Calculated properties

DFT-HSE06 run on C4 Mo1 Ti4 V3 (space group R3m) finished: computed E_gap = 0.00 eV